| compound | space group | functional | G [GPa] | Young's modulus (Y) [GPa] | Poisson's ratio | D$_{calc}$ [g/cm^3] | modulus of hydrostatic compression [GPa] | universal anisotropy index A^U |
|---|---|---|---|---|---|---|---|---|
| Ba$_6$O$_5$F | #12 | DFT-r2SCAN | 34.5 | 89.0 | 0.29 | 6.02 | 70.9 | 0.16 |